BeLa2Sb2Te (P-6m2) (at 3 GPa) was studied in DFT-r2SCAN, where its (V − V_0)/V_0 equals -7.087 %.

Within DFT-PBE, Hf2Nb (P-3m1) (at 1 GPa) is found to have a (V − V_0)/V_0 of -0.829 %.

VReSe4 (P-6m2) (at 3 GPa) was studied in rev-vdW-DF2, where its (V − V_0)/V_0 equals -6.545 %.

ilmenite-type SnMnO3 (R-3) (at 5 GPa) was studied in DFT-PBEsol, where its (V − V_0)/V_0 equals -3.007 %.

Li2SrSiO4 (P3121) (at 10 GPa) was studied in DFT-PBEsol, where its (V − V_0)/V_0 equals -8.306 %.

Within DFT-PBE, Pb4SnS5 (I4/mmm) (at 2 GPa) is found to have a (V − V_0)/V_0 of -3.476 %.

α-GaPO4 (at 16 GPa) was studied in DFT (LDA), where its (V − V_0)/V_0 equals -21.31 %.

PbTiO2S (P4/mmm) (at 5 GPa) was studied in DFT-PBEsol, where its (V − V_0)/V_0 equals -3.736 %.

TaSiC2 (P63mc) (at 12 GPa) was studied in DFT-PBE, where its (V − V_0)/V_0 equals -5.290 %.

Sr2ZrTiO6 (I4/m) (at 1.5 GPa) was studied in DFT-PBEsol, where its (V − V_0)/V_0 equals -0.877 %.

NbSi4C3Ge2 (P3m1) (at 6 GPa) was studied in DFT-PBEsol, where its (V − V_0)/V_0 equals -4.033 %.

Within rev-vdW-DF2, GeZnSSe (P-6m2) (at 6 GPa) is found to have a (V − V_0)/V_0 of -15.70 %.

In5As2Sb3 (R3m) (at 1 GPa) was studied in DFT-PBE, where its (V − V_0)/V_0 equals -2.325 %.

Within DFT-PBEsol, Pb2SnTiO6 (P4/mmm) (at 12 GPa) is found to have a (V − V_0)/V_0 of -5.799 %.

Within DFT-PBEsol, NbMoN2 (P-6m2) (at 10 GPa) is found to have a (V − V_0)/V_0 of -2.636 %.

Sc2LaAlO6 (R3) (at 6 GPa) was studied in DFT-PBE, where its (V − V_0)/V_0 equals -3.563 %.

Within PBE+D3(BJ), WSTe (R3m) (at 1 GPa) is found to have a (V − V_0)/V_0 of -1.719 %.

Si3C2Ge (P3m1) (at 4 GPa) was studied in rev-vdW-DF2, where its (V − V_0)/V_0 equals -4.335 %.

ScIn2AlO6 (R3) (at 10 GPa) was studied in DFT-PBEsol, where its (V − V_0)/V_0 equals -4.833 %.

Within DFT-PBEsol, TiTaNb2N4 (P4/mmm) (at 1.5 GPa) is found to have a (V − V_0)/V_0 of -0.448 %.

Ge2SSe (R-3m) (at 4 GPa) was studied in DFT-PBE, where its (V − V_0)/V_0 equals -5.577 %.

Ta3WC4 (R-3m) (at 5 GPa) was studied in DFT-PBEsol, where its (V − V_0)/V_0 equals -1.354 %.

Within DFT-PBEsol, Bi2RuVO6 (P4/mmm) (at 4 GPa) is found to have a (V − V_0)/V_0 of -1.853 %.

Within DFT-PBEsol, AgLaNb2O7 (I-4m2) (at 5 GPa) is found to have a (V − V_0)/V_0 of -4.291 %.